DFT results

CsRhS$_{2}$ (Immm, #71) by DFT-PBEsol → ΔH$_{f}$ -0.7 eV per atom
AlFe$_{3}$Ga$_{2}$ (P4/mmm, #123) by BEEF-vdW → ΔH$_{f}$ -0.1 eV per atom
ordered In$_{0.5}$Ga$_{0.5}$S (P2$_{1}$/m, #11) by MACE-MPA-0 (machine-learned potential) (remark: without LO-TO splitting) → highest Γ-point phonon frequency 382 1/cm
ordered ZnSn$_{0.5}$Ge$_{0.5}$N$_{2}$ (I-4, #82), +1% uniaxial strain along [001] by DFT-r2SCAN → unit-cell parameter a 4.629 Å, unit-cell edge length c 9.258 Å, density 6.330 g cm⁻³, mean nearest-neighbour distance 1.940 Å, shortest bond length from Zn to its first coordination sphere 2.037 Å, maximum first-shell bond length around zinc 2.058 Å